Calculated properties

Q: What does DFT (r2SCAN) give for PdPtFe6 in P-6m2?
A: The density is 10.04 g/cm3, the average nearest-neighbor distance is 2.597 angstrom, the unit-cell parameter a is 5.209 angstrom, the cell parameter along the c axis is 4.480 angstrom and the ⟨dNN⟩ (Pd site, 12-fold coordination) is 2.651 angstrom.

Q: What does PET-OMAD-S (machine-learned potential) give for In3As2Sb in Immm?
A: The Hill shear modulus is 22.04 GPa, the Hill-averaged Young's modulus is 58.87 GPa, the VRH Poisson's ratio is 0.335, the longitudinal sound velocity vl (polycrystalline) is 3.555 km s⁻¹, the polycrystalline shear wave velocity is 1.769 km s⁻¹ and the Debye temperature ΘD from the average sound velocity is 204.3 K.

Q: What does DFT (r2SCAN) give for Ni7Au2 in P-62m (remark: without LO-TO splitting)?
A: The highest-frequency Γ mode without LO–TO splitting is 276 cm⁻¹.

Task: estimate the DFT (r2SCAN) result for Pb2CdZnSe4 in Pm (pressurized to 2 GPa).
Answer: volume 29.5 A^3/atom